DFT results

| Crystal | Symmetry | Theory | Atomic volume [Å^3/atom] |
|---|---|---|---|
| CrMn3RbO8 | R3m | r2SCAN+rVV10 | 14.7 |